amorphous In-Ga-Zn-O (In:Ga:Zn = 5:1:3), Zn atom (bonded to 4 O; 4.00 Å from the defect) at an O vacancy holding one H (charge +1; as H on metal; the missing O was bonded to 3 In and 1 Zn; nearest metals Zn at 1.9 Å, In at 2.1 Å, In at 2.2 Å, In at 2.8 Å and Zn at 3.0 Å) by r2SCAN (remark: such values missed their lab check; a learned potential made the glass) → nuclear quadrupole coupling constant C_Q of ⁶⁷Zn 32.6 MHz, electric-field-gradient (EFG) asymmetry η 0.20
interstitial C near the interface of nitrided SiO2 on the polar faces of 4H-SiC, 0.6 Å into the amorphous SiO2 from interface 2, the C face, (000-1), of 4H-SiC against nitrided SiO2, bonded to 1 C + 3 Si at charge +2, bonded to 1 C + 2 Si at charge -4 by HSE06 (remark: one site in one model; a metastable level; includes a wider rearrangement of the stack; its depth differs with its charge; this method missed its lab check; includes rebonding) → ε_vert(+1 → 0) − E_VBM of 4H-SiC 2.55 eV, E(q = 0, geometry of q = +1) − E(q = 0, relaxed geometry) 2.42 eV, ΔQ between the relaxed geometries of charge states +1 and 0 7.8 amu^½ Å
Ti5Si3 in P63/mcm, no. 193, F at a vacancy trap on the Si sublattice, F next to 3 Ti, including the vacancy's formation, F taken from HF with release of H2, removed Si referred to the pure element by r2SCAN+rVV10 on rescaled r2SCAN geometries (remark: not checked against measurements) → E_sol (no ZPE) 2.51 eV, solution energy E_sol with r²SCAN ZPE 2.44 eV
W2N in I41/amd, no. 141, Cr-for-W substitution by RPBE on r2SCAN geometries → atomic magnetic moment of chromium 1.95 μ_B
gaseous CF2BrI, name: bromodifluoroiodomethane by binary-encounter-Bethe (BEB) theory on Hartree-Fock orbitals with an ωB97M-V threshold (remark: this method missed its lab check) → σ_max (total electron-impact ionization) 11.4 Å²
amorphous HfSiO4 network, reaction Hf-O + HBr → Hf-Br + H-O of one molecule with one Hf-O bond, at one 2.01 Å bond picked for a low transition state, with the attacked Hf bonded to 6 O, and the leaving O to 1 Si and 1 Hf at an angle of 103° to the bond by PBE0-D3(BJ) on r2SCAN+rVV10 geometries (remark: a learned potential made the glass) → computed Γ-point band gap of the cell before the molecule is introduced 6.71 eV
a-GaZnO (Ga:Zn = 1:1), Zn atom (bonded to 4 O; 2.86 Å from the defect) at interstitial H (charge +1; as a hydroxyl; nearest metals Zn at 2.2 Å, Zn at 2.5 Å, Ga at 2.7 Å, Zn at 2.7 Å and Ga at 2.8 Å) by LAK on r2SCAN geometries (remark: such values missed their lab check; a learned potential made the glass; includes a lasting rearrangement of the glass) → nuclear quadrupole coupling constant C_Q of ⁶⁷Zn 18.7 MHz
otherwise H-passivated (110) surface of Si, band of the Si-H stretch of SiH bonded to Ge and two Si (one mode per cell) at the reacting site after the step BH3(g) → BH2* + H* (at two bonded surface atoms (bare Ge and bare Ge)), 1.3 nm² cell by rev-vdW-DF2 (remark: the product may have lower forms) → wave number (harmonic) 2077 cm^-1
the transition state in the aqueous cleavage of the Si-Si bond of SiH2(SiH3)-SiH3 (a cluster model of silicon) by HF, 4 further explicit waters, etchant at 1 mol/L, direct path with no adduct; at this point: Si-F forms, Si-Si breaks and 3 H transfers by ωB97M-V/SMD//B3LYP-D4 → Wiberg bond index of the Si–Si bond to the leaving group 0.14, intrinsic atomic orbital (IAO) charge on the Si center 0.85 e, leaving Si atom charge (IAO) -0.08 e, bond order (Wiberg) of the nascent Si–F bond 0.56
a Ga vacancy near the interface of pseudomorphic In0.5Ga0.5As on InP(001), 8.1 Å into the In0.5Ga0.5As from interface 1, at a site bonded to 4 As by HISS (remark: one site in one model; shallow levels aren't counted; the defect moves or rebonds away from this site) → most stable defect charge state with the Fermi energy at the valence-band maximum of In0.5Ga0.5As 1 e, most stable defect charge when the Fermi energy is at the bottom of the In0.5Ga0.5As conduction band -3 e
gaseous GeH(vinyl), name: hydrido(vinyl)germanium by G0W0@ωB97X-D3(BJ)//ωB97X-D3(BJ) → electron binding energy of occupied level 1, numbered downward from the highest with degenerate levels taken together 8.9 eV, electron binding energy of occupied level 2, numbered downward from the highest with degenerate levels taken together 10.7 eV, electron binding energy of occupied level 3, numbered downward from the highest with degenerate levels taken together 10.9 eV, electron binding energy of occupied level 4, numbered downward from the highest with degenerate levels taken together 14.0 eV, electron binding energy of occupied level 5, numbered downward from the highest with degenerate levels taken together 15.6 eV, electron binding energy of occupied level 6, numbered downward from the highest with degenerate levels taken together 16.9 eV
regular-density glassy SiO2 (structure created by bond switching), one HCl molecule, at one cell's bottleneck, in a ring of 7 Si and 7 O atoms, centred 2.27 Å from the nearest atom of the undisturbed glass, closest contact H to O 1.92 Å by r2SCAN+rVV10 (remark: not checked against measurements; the glass is a bond-switching model; the top is approximate, as no saddle converged) → permeation activation energy E_P (maximum along the most favorable pathway through the glass, measured from the free gas) 1.00 eV, migration barrier from the lowest-energy site to the highest saddle point on the most favorable path through the glass 1.38 eV, ZPE correction to the activation energy of permeation 0.08 eV
4H-SiC, complex of a Ga-for-Si substitution and a Si-on-C antisite defect, 4H polytype, charge 0, spin 1/2, on the hexagonal site of Si and the quasi-cubic site of C, about Cs symmetry by DD-PBE0 on HSE06 geometries → total spin population on the C atoms 0.39 electrons, total spin population on the Ga atoms 0.15 electrons, total spin population on the Si atoms 0.46 electrons
Ta2C in P-3m1, interstitial B, most stable site, B taken from B2H6 with release of H2 by PBEsol on rescaled r2SCAN geometries (remark: not checked against measurements) → E_sol (no ZPE) -0.03 eV, solution energy E_sol with r²SCAN ZPE -0.34 eV
Zn2SnO4 in P4122, As on O's site, on the 8d site with 3 Zn + 1 Sn neighbours at a mean 2.04 Å by G0W0@r2SCAN + r2SCAN relaxation energies (remark: a lower state may be missing; the host's gap may be too narrow; a doubtful quasiparticle; not converged with the cell's size; not checked against measurements) → (0/-1) charge transition level above the VBM 3.33 eV
ordered GeSe0.25S0.75 in P-1, no. 2, Sb-for-Ge substitution, an ordered alloy, on the 2i site with 3 S neighbours at a mean 2.44 Å, with the pure elements as reservoirs by rev-vdW-DF2 with HSE06 band edges (remark: not checked against measurements) → E_form (E_F at midgap) 0.71 eV, favored charge state for the Fermi level at the gap center 1 e
BN in F-43m, interstitial Mn, in the lowest form on its migration path by PBEsol (remark: a rival form or path lies close; not checked against measurements) → charge-state +2 relaxation volume, Fermi level pinned to the valence band edge 14.9 Å3, relaxation volume of the defect with charge +2, electron chemical potential at the CBM 15.8 Å3
beta-Ga2O3, Nb-for-Ga substitution, charge +1, spin 1/2, on the Ga site with 6 O at a mean 2.00 Å, about Cs symmetry, nucleus: Ga with 4 O at 1.82 to 1.85 Å, 3.35 Å from the atom with the most spin, mean of 2 alike by PBEsol on HSE06 geometries → ⁶⁹Ga quadrupole coupling constant 16.4 MHz, local spin population from Voronoi analysis 0.005 electrons
polar orthorhombic (Pca21) HfO2 with Sr on 3.12% of the cation sites, compensating vacancies on 1.56% of the O sites and uncompensated vacancies on 1.56% of the O sites, stress-free, one quasi-random Hf31SrO62 cell, uniform polarization reversal with oxygen crossing the cation planes, through Pbcm by r2SCAN+rVV10 (remark: this method missed its lab check; real films switch at far lower fields) → intrinsic E_c from the steepest slope of the path (forward) 17.7 MV/cm, intrinsic E_c from the steepest slope of the path (backward) 18.0 MV/cm
C in Fd-3m, no. 227, complex of a substitutional Be dopant and a substitutional S dopant, in its lowest form at each charge by DD-r2SCAN → P_min (q = 0), lowest principal value of the elastic dipole tensor P_ij (P > 0 for expansion) 24.2 eV, intermediate principal elastic dipole component, charge 0 (sign convention: positive = expansive) 32.9 eV, maximum eigenvalue of the elastic dipole tensor P_ij for q = 0 (positive = expansive) 32.9 eV
ordered In0.5Al0.5P in P-4m2, no. 115, Ru-for-Al substitution by r2SCAN with HSE06 band edges (remark: such peaks were too low in GaN) → PL peak position for radiative electron capture by the +1 charge state 1.15 eV
amorphous In-Ga-Zn-O (In:Ga:Zn = 1:2:1), O atom (bonded to 2 Ga and 1 Zn; 3.24 Å from the defect) at an O vacancy with one H 3.5 Å away (charge -1; as H on metal; the missing O was bonded to 1 In and 2 Ga; the metals nearest to the vacant site are In at 1.5 Å, Ga at 1.7 Å, In at 2.6 Å, Ga at 2.9 Å and Ga at 3.2 Å) by r2SCAN (remark: such values missed their lab check; a learned potential made the glass; metals trap two of the electrons, and in HSE06 such forms are almost never as stable as charge +1) → electric quadrupole coupling constant C_Q of the O-17 nucleus 3.86 MHz, electric-field-gradient (EFG) asymmetry η 0.88
reaction SiH3N(CH3)2* → N(CH3)2* + SiH3* on Ni-terminated δ-Ni2Si(100) (axes b < a < c) precovered with 2.9 CH2CHCH2 per nm², 1.05 nm² cell by harmonic transition-state theory on r2SCAN+rVV10//rev-vdW-DF2 (remark: the same calculation in rev-vdW-DF2 missed its lab check on clean surfaces' barriers; the layer rearranges into a higher form than its reference, and a lower one may exist; it may split as it lands; the barrier may be too high, as the path starts above the reactants' lowest state; may be too fast, as any rise to the separated fragments isn't counted) → lg(k_fwd/s⁻¹) at 200 °C 1.1, lg(k_fwd/s⁻¹) at 300 °C 2.9, lg(k_fwd/s⁻¹) at 400 °C 4.2
amorphous In-Ga-Zn-O (In:Ga:Zn = 1:4:1), O atom (bonded to 1 In and 2 Ga; 2.53 Å from the defect) at an O vacancy (charge +2; the missing O was bonded to 2 Ga and 1 Zn; nearest metals Ga at 2.0 Å, Ga at 2.3 Å, Ga at 2.6 Å, Zn at 2.7 Å and In at 3.4 Å) by HSE06 on r2SCAN geometries (remark: such values missed their lab check; a learned potential made the glass; includes a lasting rearrangement of the glass) → electric quadrupole coupling constant C_Q of the O-17 nucleus 4.95 MHz
reaction Ru(C2H5)Cp(CO)2* → Ru(C2H5)Cp(CO)* + CO* on Ru(10-15) precovered with 8.9 O per nm², 1.69 nm² cell by rev-vdW-DF2 (remark: this method missed its lab check on clean surfaces' barriers; the layer has a lower arrangement that the search missed; the barrier may be too high, as the path starts above the reactants' lowest state; the layer rearranges into a higher form than its reference, and a lower one may exist; the search may have missed a lower arrangement of the layer) → TS energy vs. gas-phase reactant -1.24 eV
zinc blende GaAs in F-43m, no. 216, Hf-for-Ga substitution, neutral, 1 unpaired electron, 1e20 defects/cm³ by HSE06 (partly with r2SCAN force constants) + T-matrix and Boltzmann transport (remark: the same calculation in r2SCAN missed its lab check; leaves out scattering by the defect's spin or reorientation; from a small supercell, whose images affect the defect strongly; the force constants are rough) → κ_ph at T = 200 K 30.3 W m-1 K-1, κ_ph at T = 400 K 18.0 W m-1 K-1, κ_ph at T = 600 K 12.9 W m-1 K-1
alpha-Al2O3 in R-3c, no. 167, Te-for-O substitution, net spin 0 μB at charge +6 and 1 μB at charge +5 by HISS (remark: it has rearranged away from the named sites; the same atoms are lower as another defect; an unsure charge correction; such values missed their lab check) → energy released on relaxing charge state +6 from the equilibrium geometry of charge state +5 to its own 1.72 eV, Huang–Rhys factor for lattice relaxation after the charge-state change +5 → +6, evaluated in charge state +6 43, effective phonon energy at charge +6, +6/+5 configuration coordinate 34 meV, energy released on relaxing charge state +5 from the equilibrium geometry of charge state +6 to its own 2.39 eV, Huang–Rhys factor for lattice relaxation after the charge-state change +6 → +5, evaluated in charge state +5 78, effective phonon energy at charge +5, +6/+5 configuration coordinate 27 meV
Si–O bond cleavage in Si(OSiH3)F2-OSiH3 (a cluster model of SiO2) by H3PO4 in aqueous solution, 6 further explicit waters, etchant at 1 mol/L, associative path by r2SCAN-D4/SMD//B3LYP-D4 (remark: this method missed its lab check) → Gibbs free energy of the reactant complex relative to the separated reactants at 25 °C 25.9 kJ/mol, relative Gibbs free energy of TS1 (Si-O bond forming and 2 H transfers, 25 °C, separated reactants set to zero) 48.6 kJ/mol, Gibbs free energy of the first intermediate (adduct) relative to the separated reactants at 25 °C 29.2 kJ/mol, ΔG(separated reactants → TS2) at 25 °C with 3 H transfers in TS2 52.1 kJ/mol, ΔG(separated reactants → adduct Int2) at 25 °C 59.3 kJ/mol, ΔG(TS3, Si–O cleavage) vs. separated reactants at 25 °C 62.4 kJ/mol
amorphous In-Ga-Zn oxide (In:Ga:Zn = 10:1:1), O atom (bonded to 3 In; 3.66 Å from the defect) at interstitial H (charge -1; as H on metal; nearest metals In at 1.8 Å, Ga at 2.3 Å, In at 2.9 Å, In at 2.9 Å and In at 3.7 Å) by r2SCAN (remark: not checked against measurements; a learned potential made the glass; usually not the lowest form at this charge; without the cell's charged background, about 0.2 eV higher per unit of positive charge; with the core hole its sign may differ) → initial-state O 1s binding energy relative to the average for oxygen in the defect-free film -1.06 eV, initial-state O 1s core-level binding energy shift relative to the same atom in the defect-free structure -0.08 eV
aqueous cleavage of the Si-N bond of SiCl(OH)2-NHSiH3 (a cluster model of nitride with leftover Cl) by OH⁻ with N(CH3)4⁺, 3 further explicit waters, etchant at 1 mol/L, its parts already together, associative path by ωB97M-V/SMD//B3LYP-D4 (remark: this method missed its lab check) → Gibbs free energy of the product complex relative to the separated reactants at 25 °C -57.5 kJ/mol
reaction CoCp(CO)2* → Co(CO)2* + (Cp)* on Si-terminated CoSi2(111) precovered with 8.1 H per nm², 1.49 nm² cell by harmonic transition-state theory on RPBE//rev-vdW-DF2 (remark: the layer has a lower arrangement that the search missed; DFT didn't follow the whole path; may be too fast, as any rise to the separated fragments isn't counted; the reactant is unbound in this method, so this means little) → lg(k_fwd/s⁻¹) at 200 °C 4.9, lg(k_fwd/s⁻¹) at 300 °C 6.3, lg(k_fwd/s⁻¹) at 400 °C 7.3
gas-phase dissociation SeH(NHtBu) → SeH + NHtBu by CCSD(T)//ωB97X-D3(BJ) (remark: not checked against measurements) → 0 K bond dissociation energy 2.25 eV